DFT results

Within HSE06 on r²SCAN geometries, an O atom (bonded to 2 Ga and 1 Zn; to 1 In, 2 Ga and 1 Zn without the defect; 2.63 Å from the defect) at an O vacancy holding one H (charge -1; as H on metal; the missing O was bonded to 2 In, 1 Ga and 1 Zn; nearest metals Ga at 1.8 Å, In at 1.9 Å, Zn at 2.6 Å, In at 3.0 Å and Ga at 3.6 Å) in amorphous multicomponent oxide with In, Ga and Zn cations in a mole ratio of 1:3:2 (remark: such values missed their lab check; a learned potential made the glass; it may ionize in a larger cell; metals trap two of the electrons, and in HSE06 such forms are almost never as stable as charge +1) is found to have a quadrupole coupling C_Q of ¹⁷O of 2.57 MHz.
An O atom (bonded to 2 In and 1 Ga; 2.65 Å from the defect) at an O vacancy holding one H (charge -1; as H on metal; the missing O was bonded to 4 In; nearest metals In at 2.0 Å, In at 2.1 Å, In at 2.2 Å, In at 2.8 Å and Ga at 3.3 Å) in amorphous In-Ga oxide (In:Ga = 1:2) was studied in LAK on r²SCAN geometries (remark: such values missed their lab check; a learned potential made the glass; metals trap two of the electrons, and in HSE06 such forms are almost never as stable as charge +1), where its quadrupole coupling C_Q of ¹⁷O equals 4.51 MHz.
Within LAK on r²SCAN geometries, an O atom (bonded to 1 In, 1 Ga and 2 Zn; 3.72 Å from the defect) at interstitial H (charge +1; as a hydroxyl; nearest metals Ga at 2.4 Å, Zn at 2.5 Å, Ga at 3.2 Å, In at 3.3 Å and In at 3.6 Å) in amorphous multicomponent oxide with In, Ga and Zn cations in a mole ratio of 1:1:2 (remark: such values missed their lab check; a learned potential made the glass) is found to have a quadrupole coupling C_Q of ¹⁷O of -2.73 MHz.
An O atom (bonded to 2 In and 2 Zn at 1.92 to 2.18 Å) (the higher in coupling of 2 such) in amorphous In-Zn oxide (In:Zn = 1:3) (defect-free, quenched sample 1) was studied in HSE06 on r²SCAN geometries (remark: such values missed their lab check; a learned potential made the glass), where its quadrupole coupling C_Q of ¹⁷O equals 1.74 MHz.